{"compound": "ordered In0.5Sc0.5N", "space_group": "P3m1", "method": "B3LYP", "calculated energy band gap [eV]": 2.72}
{"compound": "ordered W0.5Mo0.5S0.5TeSe0.5", "space_group": "Pmn21", "system": "+2.4% (010) biaxial strain", "method": "PBE+D3(BJ)", "lattice parameter along the a axis [Å]": 3.428, "unit-cell edge length b [Å]": 13.16, "lattice constant c [Å]": 5.886, "ρ [g/cc]": 8.080, "mean nearest-neighbour (NN) spacing [Å]": 2.561, "minimum first-shell coordination distance d_min of Mo [Å]": 2.423}
{"compound": "ordered Si0.5Sn0.5", "space_group": "P63mc", "method": "DFT (PBE)", "remark": "doubtful: it includes the strain energy of another functional's geometry", "E − E(P3m1) [meV per atom]": -3.22}
{"compound": "Ge3Si3N8", "space_group": "P-6", "system": "-0.75% biaxial strain in the (0001) plane", "method": "PET-OMAD-S (machine-learned potential)", "elastic strain energy [meV per atom]": 1.799, "mean in-plane normal stress in the tension-positive convention [GPa]": -3.383}
{"compound": "TiTaNb2Co4", "space_group": "Amm2", "system": "[001] axis strained uniaxially by -1.6%", "method": "DFT (PBEsol)", "volume per atom [Å³/atom]": 13.3}
{"compound": "Li3Al2", "space_group": "R-3m", "system": "+3.6% (11-20) biaxial strain", "method": "DFT (PBE)", "volume per atom [Å³/atom]": 17.2}
{"compound": "ordered SnS0.25Se0.5Te0.25", "space_group": "Pmm2", "method": "WC", "volume per atom [Å³/atom]": 27.6}
{"compound": "NdCoNi2B4", "space_group": "Pm", "method": "DFT (PBE)", "volume per atom [Å³/atom]": 10.6}
{"compound": "LiScF4", "space_group": "R-3m", "method": "HSEsol", "calculated direct band gap [eV]": 8.323}
{"compound": "CoNiAu2Sn4", "space_group": "P2/m", "system": "+1% (100) biaxial strain", "method": "r2SCAN meta-GGA", "lattice parameter along the a axis [Å]": 5.259, "unit-cell edge length b [Å]": 4.163, "lattice constant c [Å]": 7.190, "ρ [g/cc]": 10.41, "mean nearest-neighbour (NN) spacing [Å]": 2.624, "minimum first-shell coordination distance d_min of Au [Å]": 2.629}
{"compound": "Pb3MgO4", "space_group": "P4/mmm", "method": "SevenNet-0 (machine-learned potential)", "volume per atom [Å³/atom]": 17.6}
{"compound": "ordered Na0.5Li0.5CrO2", "space_group": "P2", "method": "PBE+U", "maximum site-projected spin moment [μ_B]": 2.930}
{"compound": "YPd3Ge", "space_group": "P4mm", "method": "r2SCAN meta-GGA", "electronic density of states near the Fermi level (within about 0.2 eV) [states/eV per atom]": 0.525}
{"compound": "RbFeSnO4", "space_group": "P31c", "method": "PBE+U", "lattice parameter along the a axis [Å]": 5.736, "lattice constant c [Å]": 9.892}
{"compound": "Fe5Co2PdNi2", "space_group": "P4/mmm", "method": "EAM (force field)", "remark": "doubtful: it relaxed to a cell whose proportions differ from the given one's by over 8%; without LO-TO splitting", "highest phonon wavenumber at q = 0 (without LO–TO splitting) [1/cm]": 275}
{"compound": "MoReSe4", "space_group": "P-6m2", "method": "DFT-LDA", "electronic density of states near the Fermi level (within about 0.2 eV) [states/eV per atom]": 0.621, "spin polarization P close to the Fermi level [%]": 2.95, "maximum site-projected spin moment [μ_B]": 0.127}